Q: What does r2SCAN give for NiRuPt<sub>2</sub> (space group I4/mmm)?
A: The formation energy is -0.01 eV/atom.